Formula & Symmetry & System & experiment & Functional & Result \\
\hline
MnFeP$_2$ (manganese iron phosphide) & Pmn2$_1$ & (010) face, 5.2 Å thick layer & - & PBEsol & mean distance to the nearest neighbour 2.250 Å; distance between the film's outermost nuclei 4.428 Å; shortest distance between two atoms 2.229 Å \\
(001)-oriented WGeSi surface & Cmcm & 4.6 Å thick layer & - & PBE & density of states within about 0.2 eV of the Fermi level 0.787 states/eV per atom \\
Cu$_3$Au$_5$ intermetallic & I4/mmm & - & - & PBEsol & density of states within about 0.4 eV of the Fermi level 0.290 states/eV per atom \\
TiZrGe$_2$Si$_2$ & F222 & - & - & r2SCAN & lattice constant a 5.049 Å; lattice constant b 8.673 Å; lattice constant c 8.873 Å; density 5.821 g/cm³; mean distance to the nearest neighbour 2.637 Å; mean distance from Zr to its 10 nearest neighbours 2.813 Å \\
galena (PbS) & Fm$\bar{3}$m & (001) face, 14.9 Å thick layer & PbS (Fm-3m): ionisation energy 5 eV (photoemission threshold) & PBE & ionization energy 4.30 eV \\
GaAlSbP & Cm & - & - & PET-OMAD-S (machine-learned potential) & energy of formation -0.25 eV/atom \\
(111)-oriented cubic Ag$_2$O surface & Pn$\bar{3}$m & 5.4 Å thick layer & - & PBEsol & surface energy 0.62 J/m2 \\
4H-ZnS & P63mc & (10-10) surface, 13.3 Å film & bulk ZnS (4H, P63mc): band gap 3.85 eV & PBEsol+D3 & calculated smallest direct gap 1.773 eV \\